Formula  Symmetry  Case  Method  Remark  ³¹P principal hyperfine coupling constant (smallest in magnitude) [MHz]  Intermediate-magnitude principal value of the ³¹P hyperfine tensor [MHz]  ³¹P HFC Azz (principal value of largest magnitude) [MHz]
zinc-blende gallium phosphide  F-43m, no. 216  Cu at the Ga position (Cu_Ga), charge -1, spin 1/2, about C1 symmetry, nucleus: P with 1 Cu at 2.29 Å and 3 Ga at 2.32 to 2.35 Å, 2.29 Å from the atom with the most spin  HSE06 hybrid DFT  the isotropic part lacks core polarization  22.7  24.6  82.8
zinc-blende indium phosphide  F-43m, no. 216  Mg at the In position neighboring a P-on-In antisite defect (Mg_In–P_In), charge 0, spin 1/2, about C1 symmetry, nucleus: P with 3 P at 2.23 to 2.27 Å, part of the defect, 2.64 Å from the atom with the most spin  HSE06 hybrid DFT  the isotropic part lacks core polarization  2100  2104  2215